{"compound": "Au3Ag", "space_group": "Cmmm, No. 65", "method": "HSE06 hybrid DFT", "DOS within ~0.4 eV of EF [states/eV per atom]": 0.255}
{"compound": "ScAgF4", "space_group": "P4/mmm, No. 123", "method": "DD-PBE0", "theoretical band gap [eV]": 6.58}
{"compound": "Ag3Al", "space_group": "Pmm2", "system": "on the lattice of Ag3In", "method": "HSE06 hybrid DFT", "remark": "doubtful: the cells may differ in a second way, such as a distortion that only some of them made, so their differences needn't come from the stated change", "mean carrier speed at the Fermi energy [10⁵ m/s]": 9.648}
{"compound": "Nb4VRu", "space_group": "P4/mmm", "method": "HSE06 hybrid DFT", "remark": "doubtful: it includes the strain energy of another functional's geometry", "E_form [eV atom⁻¹]": -0.18}